Computed values

formula & case & theory & remark & (+1/0) charge transition level above the a-InGaZnO4 VBM [eV] \\
\hline
C_O + H near the interface of amorphous SiO2 on amorphous InGaZnO4 & 2.2 Å into the amorphous InGaZnO4 from interface 2 & HSE & one site in one model; one charge is only metastable; the glass itself may hold the carrier; includes a wider rearrangement of the stack; this method missed its lab check & 3.24 \\